With HSE06, we obtain for hexagonal NaLiCO3 (lithium sodium carbonate) [P-6] a calculated minimum direct band gap of 6.58 eV and a calculated Eg (with SOC) of 6.54 eV.

With r²SCAN, we obtain for orthorhombic NiGa2Al6 [Immm] an atomic volume of 17.1 Å^3/atom.

With r²SCAN+U+rVV10, we obtain for monoclinic Bi2FeO(SeO3)2Cl3 [P2_1/m] a mean Bader basin volume V_Bader of Bi of 18.4 Å³, a mean Bader basin volume V_Bader of Fe of 7.6 Å³, a mean Bader basin volume V_Bader of Se of 13.8 Å³, a mean Bader basin volume V_Bader of Cl of 27.1 Å³ and a mean Bader basin volume V_Bader of O of 13.7 Å³.

With r²SCAN, we obtain for cubic NaBa4B3N6 [Im-3m] a modulus of rigidity (G) of 31.9 GPa, a modulus of elasticity in tension of 82.6 GPa, a Poisson's ratio (μ) of 0.30, a crystallographic density Dx of 4.62 g cm⁻³, a hydrostatic bulk modulus of 67.8 GPa and a universal anisotropy index A^U of 0.05. Experimentally, it has a density of 4.61 g/cm³ (cubic, calculated from X-ray cell).

Calculations on tetragonal Sc3RhGa2 [P4/mmm] with r²SCAN (remark: metallic, and in good metals electrons carry most of the heat) yield a B/G ratio of 2.61, a longitudinal acoustic velocity of 5.13 km s⁻¹, a transverse sound velocity of 2.58 km s⁻¹, an average sound speed v_avg of 2.90 km s⁻¹, a Debye temperature TD of 329 K and a theoretical minimum κL of 0.84 W/mK.

Calculations on orthorhombic Cs2TiO(P2O7) [Pnma] with r²SCAN shifted to the HSE06 gap yield a photon energy at which the direct absorption coefficient reaches 1 μm⁻¹ of 5.70 eV, a calculated absorption threshold measured from the band-gap energy of 0.06 eV, a photon energy at which the direct absorption coefficient reaches 10 μm⁻¹ of 6.59 eV, a linear absorption coefficient (direct transitions, 589 nm) of 0.00 per μm and an ideal PCE at 0.5 μm absorber thickness (direct transitions only) of 0.0 %.

With r²SCAN, we obtain for tetragonal YCrIn5 [P4/mmm] an Y 4d projected DOS at the Fermi level (states/eV per Y atom) of 0.42, a Cr 3d projected DOS at the Fermi level (states/eV per Cr atom) of 0.50, an In 5s projected DOS at the Fermi level (states/eV per In atom) of 0.074 and an In 5p projected DOS at the Fermi level (states/eV per In atom) of 0.24.

With r²SCAN, we obtain for tetragonal Fe4Pt5 [I4/mmm] an average QTAIM charge of Fe of 0.66 e and an average QTAIM charge of Pt of -0.53 e.

With r²SCAN, we obtain for tetragonal ThRuAsN [P4/nmm] an interband ε2 averaged over 800–2500 nm of 4.8.

With r²SCAN, we obtain for cubic RuIrZnGe [F-43m] a mean Bader basin volume V_Bader of Ru of 15.1 Å³, a mean Bader basin volume V_Bader of Ir of 17.7 Å³, a mean Bader basin volume V_Bader of Zn of 9.5 Å³ and a mean Bader basin volume V_Bader of Ge of 11.6 Å³.

Calculations on monoclinic Ca3Pd2Sn3 [C2/m] with r²SCAN yield a dNN(Pd–Sn) of 2.66 Å, a dNN(Ca–Pd) of 2.77 Å and a dNN(Ca–Sn) of 3.24 Å.

Calculations on hexagonal Hf6CuP2 [P-62m] with r²SCAN yield a dNN(Hf–Cu) of 2.57 Å and a dNN(Hf–P) of 2.74 Å.

Calculations on trigonal Pt2GaSe3 [P-3m1] with r²SCAN+rVV10 yield a small-sphere absorption in water over the 400–700 nm range of 13 μm²/μm³ and a small-sphere absorption in water over the 700–1350 nm range of 4.9 μm²/μm³.

With r²SCAN, we obtain for tetragonal Ni6Cu2Ga [P4_2/mnm] a nearest-neighbour spacing d(Ni–Ni) of 2.42 Å, a dNN(Ni–Cu) of 2.46 Å and a dNN(Ni–Ga) of 2.48 Å.

With r²SCAN, we obtain for orthorhombic Sc6Si5 [Ibam] a number of 3d electrons per scandium atom in filled states of 1.9, a mean energy of the filled scandium 3d states measured from the Fermi level of -1.76 eV, a number of 3p electrons per silicon atom in filled states of 3.2 and a mean energy of the filled silicon 3p states measured from the Fermi level of -2.28 eV.

Calculations on monoclinic CaMg3In2 [C2/m] with r²SCAN yield a Ca 3d projected DOS at the Fermi level (states/eV per Ca atom) of 0.39, an In 5s projected DOS at the Fermi level (states/eV per In atom) of 0.046 and an In 5p projected DOS at the Fermi level (states/eV per In atom) of 0.64.

Calculations on tetragonal Ba2AuAl7 [P-4m2] with r²SCAN yield a (ρλ)_max (worst transport axis) of 42.9 ×10⁻¹⁶ Ω m².

With r²SCAN+rVV10, we obtain for tetragonal La5RuTe4 [I4/m] an average QTAIM charge of La of 1.47 e, an average QTAIM charge of Ru of -2.03 e and an average QTAIM charge of Te of -1.32 e.

Calculations on monoclinic Hf4Nb2C3S3 [C2/c] with r²SCAN yield an atomic volume of 14.5 Å^3/atom.

Calculations on monoclinic ZrTiSb2 [P2_1] with r²SCAN yield a formation energy per atom of -0.64 eV atom⁻¹.

Calculations on K3NiPd3O8 [C2/m] with r²SCAN+U yield an electron DOS effective mass of 6.8 m_e, an effective density of states at the conduction band edge at 300 K of 4.5e+20 cm⁻³, an energy of the next same-spin conduction band above the lowest conduction band of 0.00 eV, a hole effective mass mp* of 17 m_e, a mdh* of 12 m_e and a Nv at 300 K of 1e+21 cm⁻³.

With r²SCAN, we obtain for trigonal Hf2AuZn6 [P-3m1] (remark: metallic, and in good metals electrons carry most of the heat) a B/G ratio of 4.04, a longitudinal acoustic velocity of 3.79 km s⁻¹, a transverse sound velocity of 1.64 km s⁻¹, an average sound speed v_avg of 1.85 km s⁻¹, a Debye temperature TD of 218 K and a theoretical minimum κL of 0.62 W/mK.

With r²SCAN+rVV10 shifted to the HSE06 gap, we obtain for triclinic C11H11BrO2S [P-1] a real part of the refractive index at 589 nm with the electric field 36° off the a axis of 1.59, a 589 nm refractive index along an indicatrix axis inclined at 33° to b of 1.81 and a n (λ = 589 nm, E at 26° to c) of 2.00.

With r²SCAN, we obtain for monoclinic BaPtIn [C2/m] (remark: metallic, and in good metals electrons carry most of the heat) a B/G ratio of 2.11, a longitudinal acoustic velocity of 2.63 km s⁻¹, a transverse sound velocity of 1.42 km s⁻¹, an average sound speed v_avg of 1.58 km s⁻¹, a Debye temperature TD of 153 K and a theoretical minimum κL of 0.32 W/mK.

Calculations on the Mössbauer signal from 119Sn nuclei in orthorhombic CeNiSn [Pnma] with r²SCAN yield a Sn isomer shift relative to CaSnO3 or SnO2 of 1.75 mm/s.

With r²SCAN, we obtain for monoclinic Sr2HfSnO6 [P2_1/c] a calculated Eg^dir (with SOC) of 5.05 eV.

With r²SCAN+rVV10, we obtain for Ba8As4OF2 [I4/mmm] a bulk modulus B of 44 GPa.

Calculations on triclinic C15H13Br3N2O3 [P-1] with r²SCAN+rVV10 yield a formation energy per atom of -0.15 eV atom⁻¹.

Calculations on trigonal Hf3ZrIn2C2 [P3m1] with r²SCAN yield a formation energy per atom of -0.82 eV atom⁻¹.

With r²SCAN, we obtain for orthorhombic Fe3GaN [Cmcm] an atomic volume of 11.1 Å^3/atom.

With r²SCAN, we obtain for monoclinic MoRhPd4 [P2/m] a Mo 4d projected DOS at the Fermi level (states/eV per Mo atom) of 1.06, a Rh 4d projected DOS at the Fermi level (states/eV per Rh atom) of 1.31 and a Pd 4d projected DOS at the Fermi level (states/eV per Pd atom) of 0.61.

With r²SCAN, we obtain for monoclinic AuScS2 [P2/c] a number of 5d electrons per gold atom in filled states of 9.6, a barycentre of the filled part of the Au 5d band referenced to the valence band edge Ev of -2.86 eV, a number of 3d electrons per scandium atom in filled states of 1.6, a number of 3p electrons per sulfur atom in filled states of 4.8 and a barycentre of the filled part of the S 3p band referenced to the valence band edge Ev of -2.96 eV.